DFT results

Formula & Space group & Method & N(E$_F$) [per eV per atom] \\
\hline
La3Rh2Pt7 & R-3m & DFT (r2SCAN) & 0.66 \\
Y2PdTe & R3m & r2SCAN+rVV10 & 0.32 \\
Y5Sb2P & Pnma & r2SCAN+rVV10 & 0.52 \\
AcCoC$_2$ & Amm2, No. 38 & DFT (r2SCAN) & 0.30 \\
Mg$_6$AuIn & P4/mmm, No. 123 & DFT (r2SCAN) & 0.33 \\
YRhPt$_4$ & Cmmm, No. 65 & DFT (r2SCAN) & 0.56 \\
Ca$_2$PdSi & R3m, No. 160 & r2SCAN+rVV10 & 0.58 \\
Pd$_3$CrTe$_8$ & C2/m, No. 12 & r2SCAN+rVV10 & 0.32 \\
VNi$_6$Pd & P4/mmm, No. 123 & DFT (r2SCAN) & 1.17 \\
MnB4 & Pnnm & DFT (r2SCAN) & 0.055 \\
Zr$_4$ReZn$_3$ & P4/mmm, No. 123 & DFT (r2SCAN) & 0.40 \\
Ba2BiIr3O12 & No. 12 & DFT (r2SCAN) & 0.33 \\
Na$_2$Ni$_2$TiS$_4$ & C2/m, No. 12 & DFT (r2SCAN) & 0.38 \\
ScCo$_2$ & P6$_3$/mmc, No. 194 & DFT (r2SCAN) & 0.83 \\
CaCu$_3$Co$_4$O$_{12}$ & Im$\bar{3}$, No. 204 & r2SCAN+U & 0.39 \\
Hf$_4$Zr$_5$ & I4/mmm, No. 139 & DFT (r2SCAN) & 1.37 \\
MoFe$_2$ & Fd$\bar{3}$m, No. 227 & DFT (r2SCAN) & 1.00 \\
Br3HgV & No. 2 & r2SCAN+U+rVV10 & 0.25 \\
La$_2$Fe$_3$Sn$_5$ & C2/m, No. 12 & DFT (r2SCAN) & 0.43 \\
CePtAl$_4$Ge$_2$ & R$\bar{3}$m, No. 166 & DFT (r2SCAN) & 0.26 \\
La$_4$Rh$_2$Zn$_5$ & P2/m, No. 10 & DFT (r2SCAN) & 0.72 \\
LuNi$_2$SiH & Cmcm, No. 63 & DFT (r2SCAN) & 0.28 \\
ScFeRhIr & F$\bar{4}$3m, No. 216 & DFT (r2SCAN) & 0.36 \\
Ta$_2$NiRh & I4/mmm, No. 139 & DFT (r2SCAN) & 0.70 \\
ordered Pd$_3$In$_{0.75}$Al$_{0.25}$ & P4/mmm, No. 123 & DFT (r2SCAN) & 0.71 \\
CrIr & Cmmm, No. 65 & DFT (r2SCAN) & 0.57 \\
Nb2Te & P4/nmm & r2SCAN+rVV10 & 0.74 \\
Ba2RhCuZn6 & Fm-3m & DFT (r2SCAN) & 0.30 \\
Zn$_2$In & Fd$\bar{3}$m, No. 227 & DFT (r2SCAN) & 0.34 \\
VCoSb & F$\bar{4}$3m, No. 216 & DFT (r2SCAN) & 0.96 \\
Ba$_3$BiRu$_2$O$_9$ & P$\bar{3}$m1, No. 164 & DFT (r2SCAN) & 0.20 \\
γ-Ga & Cmcm & DFT (r2SCAN) & 0.29 \\